Simulation summary

- rhombohedral MgCr4Te8 (space group No. 166): HSE06 magnetization M 0.88 μB/atom